Computed values

Sr3SnSeS3 (space group Pmn21)
functional: DFT-r2SCAN
net magnetic moment μ: 0.00 μB/atom

ZnTiN2 (zinc titanium nitride) (space group P21)
functional: r2SCAN+rVV10
net magnetic moment μ: 0.00 μB/atom